According to scalar-relativistic r²SCAN, an isolated pair of neutral Cr and Zn atoms (lowest electronic state found, positive if the Zn end is positive) has a μ at 2 Å separation of -0.51 D, a μ at 2.2 Å separation of -0.55 D and a μ at 2.4 Å separation of -0.53 D.

According to PBE0-D3(BJ), gaseous MoO2(OEt)2 has a total dipole moment of 4.00 D, an E(HOMO) of -8.61 eV, a computed energy difference between the LUMO and the HOMO of 6.84 eV, a zero-point correction of 386.9 kJ/mol, a standard-state entropy at 298 K of 462 J/(mol K) and a harmonic vibrational frequency of the most intense IR band of 1124 1/cm.

According to ωB97X-D3(BJ), gaseous triplet Ru(SiH3)2Cl2(CO)2 (remark: a species has a lower, rearranged form; a species is a high-lying triplet, not what would really form) has a permanent dipole moment of 0.00 D.

According to ωB97M-V without VV10//ωB97X-D3(BJ), gaseous COS (name: carbonyl sulfide) has a total dipole moment of 0.74 D.

At the scalar-relativistic r²SCAN level, an isolated pair of neutral Si and Sb atoms (lowest electronic state found, positive if the Sb end is positive) shows a μ at 1.3 Å separation of 0.31 D, a μ at 1.4 Å separation of 0.17 D, a μ at 1.5 Å separation of 0.07 D, a μ at 1.6 Å separation of -0.01 D, a μ at 1.8 Å separation of -0.10 D and a μ at 2 Å separation of -0.16 D.

According to PBE0-D3(BJ), gaseous [La(OtBu)3]2 has a total dipole moment of 0.63 D, an E(HOMO) of -6.92 eV, a computed energy difference between the LUMO and the HOMO of 6.27 eV, a zero-point correction of 1964.4 kJ/mol, a standard-state entropy at 298 K of 1165 J/(mol K) and a harmonic vibrational frequency of the most intense IR band of 1021 1/cm.

At the PBE0-D3(BJ) level, gaseous TeMe(NMe2) shows a total dipole moment of 1.53 D, an E(HOMO) of -5.84 eV, a computed energy difference between the LUMO and the HOMO of 5.13 eV, a zero-point correction of 310.4 kJ/mol, a standard-state entropy at 298 K of 370 J/(mol K) and a harmonic vibrational frequency of the most intense IR band of 2964 1/cm.

According to ωB97M-V without VV10//ωB97X-D3(BJ), gaseous Si(SiH3)Cl2 (name: dichloro(silyl)silicon) has a total dipole moment of 1.55 D.

At the PBE0-D3(BJ) level, gaseous BH2(nPr) shows a total dipole moment of 0.76 D, an E(HOMO) of -8.64 eV, a computed energy difference between the LUMO and the HOMO of 7.43 eV, a zero-point correction of 297.3 kJ/mol, a standard-state entropy at 298 K of 314 J/(mol K) and a harmonic vibrational frequency of the most intense IR band of 2635 1/cm.

At the PBE0-D3(BJ) level, gaseous TaF5(NH2Me) shows a total dipole moment of 5.15 D, an E(HOMO) of -10.06 eV, a computed energy difference between the LUMO and the HOMO of 8.50 eV, a zero-point correction of 208.4 kJ/mol, a standard-state entropy at 298 K of 437 J/(mol K) and a harmonic vibrational frequency of the most intense IR band of 636 1/cm.

At the ωB97M-V without VV10//ωB97X-D3(BJ) level, gaseous InFCl (name: chlorofluoroindium) shows a total dipole moment of 2.96 D.

At the PBE0-D3(BJ) level, gaseous Ti(NMe2)4(PMe3) shows a total dipole moment of 2.91 D, an E(HOMO) of -5.17 eV, a computed energy difference between the LUMO and the HOMO of 4.75 eV, a zero-point correction of 1156.2 kJ/mol, a standard-state entropy at 298 K of 742 J/(mol K) and a harmonic vibrational frequency of the most intense IR band of 2953 1/cm.

According to PBE0-D3(BJ), gaseous [BCl2(SH)]2 has a total dipole moment of 2.21 D, an E(HOMO) of -8.62 eV, a computed energy difference between the LUMO and the HOMO of 7.32 eV, a zero-point correction of 92.1 kJ/mol, a standard-state entropy at 298 K of 418 J/(mol K) and a harmonic vibrational frequency of the most intense IR band of 700 1/cm.

According to ωB97M-V without VV10//ωB97X-D3(BJ), gaseous LaI3 (name: lanthanum triiodide) has a total dipole moment of 0.69 D.

At the PBE0-D3(BJ) level, gaseous Zn(C2H5)I shows a permanent electric dipole moment of 2.37 D, a HOMO energy (E$_{HOMO}$) of -7.50 eV, a computed ε$_{LUMO}$ − ε$_{HOMO}$ of 6.69 eV, a vibrational zero-point energy of 171.7 kJ/mol and a S$_{m}$° (T = 298 K) of 349 J/(mol K).

According to scalar-relativistic r²SCAN, an isolated pair of neutral H and Sc atoms (lowest electronic state found, positive if the Sc end is positive) has a μ at 0.05 Å separation of 0.36 D, a μ at 0.07 Å separation of 0.51 D, a μ at 0.1 Å separation of 0.56 D, a μ at 0.125 Å separation of 0.49 D, a μ at 0.15 Å separation of 0.38 D and a μ at 0.2 Å separation of 0.33 D.

According to ωB97M-V without VV10//ωB97X-D3(BJ), gaseous TaCl2I (name: dichloroiodotantalum) (remark: a ground state's spin is unsure) has a total dipole moment of 0.81 D.

According to ωB97M-V without VV10//ωB97X-D3(BJ), gaseous SnCl3(NiPr2) (name: trichloro(diisopropylamido)tin) has a total dipole moment of 3.63 D.

At the ωB97M-V without VV10//ωB97X-D3(BJ) level, gaseous Mo(EtCp)(CO)2(NO) (name: dicarbonyl(ethylcyclopentadienyl)(nitrosyl)molybdenum) shows a total dipole moment of 3.93 D.

According to PBE0-D3(BJ), gaseous Li(acnac) (acnac: 4-methylamino-3-penten-2-onato) has a total dipole moment of 2.73 D, an E(HOMO) of -5.41 eV, a computed energy difference between the LUMO and the HOMO of 4.97 eV, a zero-point correction of 404.5 kJ/mol, a standard-state entropy at 298 K of 403 J/(mol K) and a harmonic vibrational frequency of the most intense IR band of 1565 1/cm.

At the ωB97M-V without VV10//ωB97X-D3(BJ) level, gaseous LiI (name: lithium iodide) shows a total dipole moment of 7.29 D.

At the rev-vdW-DF2 level, gaseous Ga(C12H22N3)(Me)2 (C12H22N3 has SMILES CN(C)Cc1ccc(CNC(C)(C)C)[n-]1) (from the crystal with space group P21/c, 4 formula units per primitive cell, hypothetical packing copied from the Al analogue) shows a total dipole moment of 2.35 D, a ⟨Ga–N⟩ of 2.205 Å and a ⟨Ga–C⟩ of 1.982 Å.

According to ωB97M-V without VV10//ωB97X-D3(BJ), gaseous MoCl4(PMe3)2 (name: tetrachlorobis(trimethylphosphine)molybdenum) has a total dipole moment of 0.34 D.

According to scalar-relativistic r²SCAN, the Kr + Ag system (two neutral atoms in free space) (lowest state found, a positive value means Ag is the positive end of the dipole) has a μ at 2.2 Å separation of -2.82 D, a μ at 2.4 Å separation of -2.49 D, a μ at 2.6 Å separation of -2.08 D, a μ at 2.8 Å separation of -1.66 D and a μ at 3 Å separation of -1.27 D.

At the scalar-relativistic r²SCAN level, the Zn + Br system (two neutral atoms in free space) (lowest state found, a positive value means Br is the positive end of the dipole) shows a μ at 1.2 Å separation of 0.99 D, a μ at 1.3 Å separation of 0.81 D, a μ at 1.4 Å separation of 0.62 D, a μ at 1.5 Å separation of 0.42 D, a μ at 1.6 Å separation of 0.18 D and a μ at 1.8 Å separation of -0.42 D.

According to PBE0-D3(BJ), gaseous TiCl4(OH2) has a total dipole moment of 3.70 D, an E(HOMO) of -8.98 eV, a computed energy difference between the LUMO and the HOMO of 5.43 eV, a zero-point correction of 81.0 kJ/mol, a standard-state entropy at 298 K of 418 J/(mol K) and a harmonic vibrational frequency of the most intense IR band of 429 1/cm.

According to PBE0-D3(BJ), gaseous [MoBr4]2 (remark: a ground state's spin is unsure) has a total dipole moment of 0.12 D, an E(HOMO) of -7.29 eV, a computed energy difference between the LUMO and the HOMO of 3.13 eV, a zero-point correction of 20.9 kJ/mol, a standard-state entropy at 298 K of 640 J/(mol K) and a harmonic vibrational frequency of the most intense IR band of 274 1/cm.

At the scalar-relativistic r²SCAN level, the Si + Sn system (two neutral atoms in free space) (lowest state found, a positive value means Sn is the positive end of the dipole) shows a μ at 0.25 Å separation of -2.17 D, a μ at 0.3 Å separation of -0.63 D, a μ at 0.35 Å separation of -1.33 D, a μ at 0.4 Å separation of -1.28 D, a μ at 0.5 Å separation of -1.52 D and a μ at 0.6 Å separation of -0.12 D.

At the ωB97X-D3(BJ) level, gaseous OsO2(HCOO)(OH) shows a permanent dipole moment of 2.92 D.

At the PBE0-D3(BJ) level, gaseous Mg(dmamp)2 (dmamp: 1-dimethylamino-2-methyl-2-propoxo) shows a total dipole moment of 3.52 D, an E(HOMO) of -6.14 eV, a computed energy difference between the LUMO and the HOMO of 5.76 eV, a zero-point correction of 1050.3 kJ/mol, a standard-state entropy at 298 K of 617 J/(mol K) and a harmonic vibrational frequency of the most intense IR band of 3007 1/cm.

At the ωB97M-V without VV10//ωB97X-D3(BJ) level, gaseous WBr2 (name: tungsten dibromide) shows a total dipole moment of 1.52 D.

According to PBE0-D3(BJ), gaseous GaMe2(StBu) has a total dipole moment of 1.76 D, an E(HOMO) of -6.73 eV, a computed energy difference between the LUMO and the HOMO of 6.23 eV, a zero-point correction of 513.3 kJ/mol, a standard-state entropy at 298 K of 474 J/(mol K) and a harmonic vibrational frequency of the most intense IR band of 3042 1/cm.